{"compound": "BaCoFe6O11", "space_group": "R-3m, No. 166", "method": "r2SCAN+U", "net magnetic moment μ [μB/atom]": 0.37, "lab value": "saturation moment per atom 0.258 μB (Y-type hexaferrite)"}
{"compound": "B6TaTi2", "space_group": "R-3m, No. 166", "method": "PBE", "volume per atom [Å^3/atom]": 8.8}
{"compound": "F12K4Ni3", "space_group": "I4_1/amd, No. 141", "method": "r2SCAN+U", "volume per atom [Å^3/atom]": 13.6}
{"compound": "Al4As5In", "space_group": "C2, No. 5", "method": "r2SCAN+rVV10", "net magnetic moment μ [μB/atom]": 0.00}
{"compound": "F6FePd", "space_group": "P2/c, No. 13", "method": "r²SCAN", "ρ [g/cm3]": 4.56, "atomization energy per atom [eV atom⁻¹]": 3.77}
{"compound": "Ca7Ne2O8Tl2", "space_group": "P-3m1, No. 164", "method": "r2SCAN+rVV10", "net magnetic moment μ [μB/atom]": 0.00}
{"compound": "B2Li2O5Zn", "space_group": "P1, No. 1", "method": "HSE06", "E_f [eV atom⁻¹]": -2.26}
{"compound": "MnIr3Si2", "space_group": "P21/m", "method": "r²SCAN", "net magnetic moment μ [μB/atom]": 0.00}
{"compound": "Li2ZnSiS4", "space_group": "Pc", "system": "gap: HSE06, wavelength: 1030, thickness: 500", "method": "r2SCAN+rVV10", "theoretical Kane energy at the minimum direct band gap [eV]": 0.00}
{"compound": "C2K2Pd", "space_group": "P-3m1, No. 164", "method": "r²SCAN", "ρ [g/cm3]": 2.91, "energy above the convex hull of competing phases [meV atom⁻¹]": -25, "atomization energy per atom [eV atom⁻¹]": 4.27}
{"compound": "KNbO8V2", "space_group": "Cmcm, No. 63", "method": "r2SCAN+rVV10", "theoretical bandgap energy [eV]": 1.46}
{"compound": "Ag2Al4Te7", "space_group": "C2, No. 5", "method": "HSE06", "theoretical bandgap energy [eV]": 2.25}